Compound	System	Method	Shortest Ta-Ru distance from the solute [angstrom]	Atoms-in-molecules (AIM) charge of the Ta solute atom [e]	Volume of the Voronoi polyhedron around the Ta solute [Å3]
tantalum impurity at the (202̄1)[12̄10] symmetric tilt boundary in hexagonal close-packed ruthenium	energetically preferred site, 0.72 nm² of boundary area per solute atom	DFT-r2SCAN	2.69	1.41	15.1